Ca3LaIr (space group C2/m); DFT-r2SCAN; shortest La–Ir bond length 2.58 angstrom; shortest Ca–Ir bond length 2.85 angstrom
Ca2Au6Zn3 (space group R-3c); DFT-r2SCAN; shortest Au–Zn bond length 2.59 angstrom; shortest Ca–Au bond length 3.17 angstrom
TiV2Al4 (space group I4/mmm); DFT-r2SCAN; shortest V–V distance 2.54 angstrom; shortest Al–Al distance 2.58 angstrom; shortest Ti–Al bond length 2.74 angstrom
RbTl$_2$PaTe$_4$ (space group P2/m); r2SCAN+rVV10; shortest Pa–Te bond length 2.92 angstrom; shortest Tl–Te bond length 3.29 angstrom; shortest Rb–Te bond length 3.49 angstrom
BaPd2Si (space group Pmmn); DFT-r2SCAN; shortest Pd–Si bond length 2.51 angstrom; shortest Ba–Pd bond length 3.29 angstrom
CuTiF$_6$ (copper(II) hexafluorotitanate) (space group I4/mmm); DFT-r2SCAN; shortest Ti–F bond length 1.84 angstrom; shortest Cu–F bond length 1.91 angstrom
Cm$_4$Si$_3$S$_{12}$ (space group R3c); DFT-r2SCAN; shortest Si–S bond length 2.11 angstrom; nearest-neighbour distance d(Cm–S) 2.83 angstrom
BaPtWO$_6$ (space group P312); DFT-r2SCAN; shortest W–O bond length 1.93 angstrom; shortest Pt–O bond length 2.02 angstrom; shortest Ba–O bond length 2.69 angstrom
Sr2Zn2Ga3 (space group C2/m); DFT-r2SCAN; shortest Ga–Ga distance 2.54 angstrom; shortest Zn–Ga bond length 2.54 angstrom; shortest Sr–Ga bond length 3.26 angstrom
C$_{18}$H$_{20}$Ag$_2$N$_8$ (space group P$\bar{1}$); r2SCAN+rVV10; shortest N–H bond length 1.03 angstrom; shortest C–H bond length 1.08 angstrom; shortest C–N bond length 1.16 angstrom; shortest C–C distance 1.38 angstrom; shortest Ag–C bond length 2.04 angstrom
NbMnAs (space group Pnma); DFT-r2SCAN; shortest Mn–As bond length 2.44 angstrom; shortest Nb–As bond length 2.65 angstrom
Sr$_3$Au$_5$ (space group Cmcm); DFT-r2SCAN; shortest Au–Au distance 2.77 angstrom; shortest Sr–Au bond length 3.18 angstrom